HfTiSi<sub>2</sub> (P2<sub>1</sub>/m), (010) surface, thickness t = 5.5 Å
functional: DFT-PBEsol
surface formation energy: 2.10 J/m^2

α-gadolinium dicarbide, (110) surface, thickness t = 13.0 Å
functional: r2SCAN+rVV10
remark: not the ground state; doubtful: it includes the strain energy of another functional's geometry
surface formation energy: 0.92 J/m^2

InGaAs<sub>2</sub> (C2), (100) surface, thickness t = 14.8 Å
functional: DFT-PBEsol
remark: doubtful: it includes the strain energy of another functional's geometry
surface formation energy: 0.61 J/m^2

LaRhGe<sub>3</sub> (I4mm), (100) surface, thickness t = 8.9 Å
functional: DFT-PBE
surface formation energy: 0.93 J/m^2

CsCd<sub>4</sub>P<sub>3</sub> (R-3m), (11-20) surface, thickness t = 6.5 Å
functional: PET-OMAD-S (machine-learned potential)
surface formation energy: 0.49 J/m^2

Zn<sub>5</sub>Se<sub>4</sub>Te (I-4m2), (100) surface, thickness t = 6.1 Å
functional: DFT-PBEsol
surface formation energy: 0.41 J/m^2

FeAsS (P21/c), (100) surface, 5.2 Å film
functional: DFT-PBEsol
remark: doubtful: it includes the strain energy of another functional's geometry
surface formation energy: 1.59 J/m^2

body-centered cubic niobium metal, (110) surface, thickness t = 7.0 Å
functional: MACE-MPA-0 (machine-learned potential)
surface formation energy: 2.04 J/m^2
lab value: Nb (Im-3m): mean surface energy 2.1 J/m² (high temperature, printed temperature unit doubtful)